Computed values

monoclinic BaPbS$_{2}$ in #6 by r²SCAN+rVV10, averaged at 300 K -> average hole effective mass 0.43 mₑ
WSi2N4 in P63/mmc by r²SCAN, averaged at 300 K -> average hole effective mass 1.02 mₑ
AgHgSI in P212121 by r²SCAN+rVV10, averaged at 300 K -> average hole effective mass 1.85 mₑ
Nowotny–Juza LiZnP by r²SCAN, averaged at 300 K -> average hole effective mass 0.37 mₑ
YSnSbO6 in Pna21 by a calculation of effective masses (r²SCAN on HSE06's structure, without spin-orbit coupling) -> average hole effective mass 8.87 mₑ, DOS effective mass of electrons m$_{de}$ 0.38 mₑ, electron effective mass in the lightest direction 0.33 mₑ, effective electron mass m$_{n}$* in the direction of largest mass 0.46 mₑ, vertical energy gap from the conduction band edge to the next band up 1.57 eV, m*$_{DOS}$,h 17.83 mₑ
zinc blende MnSe by r²SCAN, averaged at 300 K -> average hole effective mass 4.29 mₑ
rhombohedral MgCN$_{2}$ in #166 by a calculation of effective masses (r²SCAN on HSE06's structure, without spin-orbit coupling) -> average hole effective mass 1.59 mₑ, DOS effective mass of electrons m$_{de}$ 2.22 mₑ, electron effective mass in the lightest direction 0.76 mₑ, effective electron mass m$_{n}$* in the direction of largest mass 1.08 mₑ, vertical energy gap from the conduction band edge to the next band up 3.38 eV, m*$_{DOS}$,h 3.29 mₑ
monoclinic Na$_{2}$CdGeO$_{4}$ in #7 by r²SCAN, averaged at 300 K -> average hole effective mass 10.53 mₑ
beta-TeO$_{2}$ by r²SCAN, averaged at 300 K -> average hole effective mass 1.24 mₑ
triclinic Ga$_{4}$P$_{4}$Se$_{3}$S$_{13}$ in #1 by r²SCAN+rVV10, averaged at 300 K -> average hole effective mass 1.80 mₑ
tetragonal AuCl in #141 by r²SCAN, averaged at 300 K -> average hole effective mass 0.56 mₑ
orthorhombic SbSBr in #59 by r²SCAN+D4, averaged at 300 K -> average hole effective mass 0.20 mₑ
wurtzite CdO in P63mc by a calculation of effective masses (r²SCAN on HSE06's structure, without spin-orbit coupling) -> average hole effective mass 1.69 mₑ, DOS effective mass of electrons m$_{de}$ 0.06 mₑ, electron effective mass in the lightest direction 0.07 mₑ, effective electron mass m$_{n}$* in the direction of largest mass 0.09 mₑ, vertical energy gap from the conduction band edge to the next band up 4.42 eV, m*$_{DOS}$,h 2.68 mₑ; vs expt.: CdO (Fm-3m): electron mass 0.14 m_e
orthorhombic SrAu$_{2}$GeS$_{4}$ in #23 by PBE, averaged at 300 K -> average hole effective mass 0.72 mₑ
hexagonal KLiAl$_{2}$Sb$_{2}$ in #187 by r²SCAN+rVV10, averaged at 300 K -> average hole effective mass 0.36 mₑ
TlOBr in C2/m by r²SCAN+rVV10, averaged at 300 K -> average hole effective mass 3.433 mₑ